We ran HSE06-D3(BJ)//r²SCAN+rVV10 on the reaction AsH2C(CH3)3(g) → AsHC(CH3)3* + H* (dissociative adsorption) at the two atoms of one dimer (bare Si and bare Si) on (001)-oriented Si with an otherwise Cl-saturated 2×1 surface reconstruction (slab area 2.36 nm² per cell) (remark: r2SCAN+rVV10 missed its lab check on barriers) and found that its reaction barrier with respect to the adsorbed initial state is 0.80 eV, its ΔE‡ relative to separated reactants is -1.23 eV and its barrier ΔE‡ to the back reaction is 1.42 eV.
We ran rev-vdW-DF2//r²SCAN+rVV10 on the etch step (*O)3Si(OH) + COF2(g) → (*O)3SiF + COF(OH)(g) (COF2 replacing OH) on hydroxylated α-cristobalite SiO₂(101) with 4.9 single silanols per nm² (1.63 nm^2 surface supercell) (remark: r2SCAN+rVV10 missed its lab check on barriers) and found that its energy barrier from the adsorbed state is 1.07 eV, its energy of the transition state relative to the isolated reactants is 0.71 eV and its ETS − E_products(ads) is 2.09 eV.